At the r²SCAN+rVV10 level, tetragonal HfO2:La,W (P42/nmc, 12.5% La and 6.25% W relative to all cations) (zero external stress, random alloy modelled by one Hf26La4W2O64 SQS) (remark: the tetragonal cell is distorted, and is tetragonal only on average) shows an effective coordination number (ECN) of O of 3.0 and an average bond length lav of O of 2.112 Å.
According to r²SCAN+rVV10, F-adsorbed diamond(100) (θ = 15.8 F/nm², clean starting surface: 2×1, symmetric dimers) (1.01 nm^2 surface supercell) (remark: from a provisional projection; r2SCAN+rVV10's magnetism here may be an artefact) has a mean ICOHP per F–C bond, added F with 1 C neighbours of -13.04 eV and an avg. F-C bond order from ICOBI, added F on 1 C of 0.92.
According to r²SCAN+SOC, HfPtAl (P-62m, #189) (after r2SCAN structural relaxation) has a ρ₀λ product along a (constant mean free path approximation) of 31.2 ×10⁻¹⁶ Ω m², a ρ₀λ product along c (constant mean free path approximation) of 9.36 ×10⁻¹⁶ Ω m² and a resistivity × mean free path (constant MFP, based on direction-averaged conductivity) of 17.6 ×10⁻¹⁶ Ω m².
According to B3LYP-D4/C-PCM, the third transition state in the aqueous cleavage of the Ti-O bond of Ti(OH)3-OTi(OH)3 (a cluster model of TiO2) by two HF (3 further explicit waters, etchant at 1 mol/L, its parts already together, a path on which the metal first binds the new group; at this point: Ti-F forms and 2 H transfers) has a Ti–O(leaving group) distance of 1.791 Å, an imag. freq. (abs. value) of 87 cm^-1, a length of the forming Ti–F bond of 2.840 Å and an angle between the forming bond and the leaving-group bond of 76 deg.
At the r²SCAN+rVV10//rev-vdW-DF2 level, H2* → 2 H* on N(CH3)2-precovered Mo(110) (2.7 N(CH3)2/nm²) (cell cross-section 1.12 nm^2) (remark: the same calculation in rev-vdW-DF2 missed its lab check on clean surfaces' barriers; the top lies below the separated reactants or products) shows a reverse barrier height, Eb,rev, from products at infinite separation on the surface of 1.21 eV, an ETS relative to the gas-phase reactant of -0.52 eV and a change in transition-state energy from the clean surface, with both energies relative to the gas of -0.07 eV.
At the LAK on r²SCAN geometries level, a Ga atom (with a share of the trapped electrons; neighbours O at 1.86, 1.89 and 1.90 Å; nearest metal In at 2.59 Å; 1.49 Å from the defect) at an O vacancy (charge 0; the missing O was bonded to 2 In and 1 Ga; nearest metals Ga at 1.5 Å, In at 1.8 Å, Zn at 3.2 Å, In at 3.3 Å and Zn at 3.4 Å) in amorphous In-Ga-Zn-O (In:Ga:Zn = 5:1:6) (remark: such values missed their lab check; a learned potential made the glass; includes a lasting rearrangement of the glass; the sign means little, as η is near 1) shows a ⁷¹Ga quadrupolar coupling constant C_Q of 12.5 MHz and a quadrupole asymmetry parameter η of 0.97.
At the r²SCAN+rVV10 level, a Cl atom (bonded to Ta, and to 2 Ru of the surface) of intact adsorbed TaCl5 on (2×2)-O/Ru(0001) (0.25 ML, hcp hollow) (coverage 0.99 × 10¹⁴ cm⁻²) shows an internuclear distance of the chlorine-tantalum bond of 2.64 Å, a minimum adsorbate–substrate bond length d(Cl–Ru) of 2.48 Å, a longest Cl–Ru bond length to the surface of 2.49 Å and a height along the surface normal, measured from the adsorbate-free slab's topmost heavy atom of 1.0 Å.
At the HSE06 level, C_O–C_Si in low quartz (SiO2) (charge +1, spin 1/2, about C1 symmetry, nucleus: O with 1 C at 1.28 Å and 1 Si at 1.71 Å, 2.41 Å from the atom with the most spin) shows a Fermi contact hyperfine coupling a_iso of ¹⁷O of -7.35 MHz, a ¹⁷O anisotropic HFCC A_aniso (A∥ = A_iso + 2A_aniso) of -9.47 MHz, an e²qQ/h for ¹⁷O of -8.32 MHz, a η of 0.65, a net unpaired spin inside the atomic Voronoi polyhedron of 0.047 electrons and a s-orbital spin population in the atom's PAW sphere of 0.001 electrons.